{"formula": "interstitial H in amorphous In-Ta oxide (In:Ta = 5:1)", "case": "mean over sites", "xc": "DD-PBE0", "remark": "a learned potential made the glass; not checked against measurements; leaves out levels buried in the valence band, so may be too shallow; some of its traps are shallow in r2SCAN, and may ionise in a larger cell", "KS defect level (filled) relative to CBM, q = -1, hydroxyl configuration beside two trapped electrons [eV]": -1.58}